DFT results

With HSE06 ΔSCF on r2SCAN+rVV10 geometries, we obtain for an F atom (bonded to S; F-S 1.57 Å; one of 2 alike) of intact adsorbed SF4 on a-HfO2 (6.7 OH/nm²) (surface coverage 0.84 nm⁻²) (remark: its lab check passed, but had no case like this; one small patch, and a learned potential made the glass; less sure, as electrons probably drifted into a level that the hole pulls down) a F 1s core-level binding energy (CLBE, from the surface's pre-adsorption vacuum level, aligned to one measured peak) of 693.12 eV.